Calculations on the reaction CH3* + H* → CH4(g) (recombinative desorption) at two neighbouring top atoms (B-CH3 and Ga-H) on H-terminated GaN(0001) apart from the reaction site (H-covered to 0.75 monolayer, 1.05 nm² periodic surface cell) with HSE06-D3(BJ)//r2SCAN+rVV10 (remark: r2SCAN+rVV10 missed its lab check on barriers) yield an energy barrier measured from an intermediate of 2.47 eV and a backward barrier from an intermediate of 2.62 eV.

With HSE06 ΔSCF, we obtain for a Zn atom (bonded to 3 O at 1.84 to 2.07 Å and 1 N at 1.92 Å; bonded to the added N; 1.9 Å into the amorphous In3GaZn2O8 from the interface) at N on O's site with added H (charge +3; spin moment 1 μB; 1.8 Å into the amorphous In3GaZn2O8 from the interface) in a stack of amorphous HfO2/amorphous In3GaZn2O8 heterostructure (remark: atoms' shifts narrowly missed their lab check; one small model of the interface; the mean of any spin-split line; includes a wider rearrangement of the stack; atoms move off their sites; a lower structure may be missing) a Zn 2p XPS peak shift toward higher binding energy from the average position inside the amorphous In3GaZn2O8 before the defect is introduced of 0.23 eV.